| compound | symmetry | case | functional | energy relative to the unstrained cell [meV/atom] | mean in-plane stress, positive in tension [GPa] |
|---|---|---|---|---|---|
| Cs2TaNbO6 | Pmm2 | -3.6% biaxial strain in the (001) plane | PBE | 29.14 | -6.952 |
| ordered Hf0.75Zr0.25N | I4/mmm | +2.4% biaxial strain in the (110) plane | PET-OMat-S (machine-learned potential) | 18.28 | 10.17 |
| Fe4Pt3Pd | Cmmm | +1% biaxial strain in the (010) plane, other dimensions held | EAM (force field) | 3.597 | 4.388 |
| GeBi4Te7 | P-3m1 | +1.5% biaxial strain in the (0001) plane | rev-vdW-DF2 | 2.910 | 0.921 |